Calculated properties

| formula | system | functional | remark | a$_{iso}$(¹⁷O) [MHz] | A$_{dip}$(¹⁷O) (A∥ = A$_{iso}$ + 2A_dip) [MHz] |
|---|---|---|---|---|---|
| A-lanthanum(III) oxide | La vacancy, charge -2, spin 1/2, about Cs symmetry, nucleus: O with 4 La at 2.36 to 2.53 Å, 2.98 Å from the atom with the most spin | r²SCAN on HSE06 geometries | this charge is never the stable one; the state is in doubt; in a test radical the isotropic part was over 25% off the all-electron value | -5.84 | -6.14 |